When Ba2Nb4O7 in P4/mmm is calculated with r2SCAN, the E_f is -2.68 eV per atom.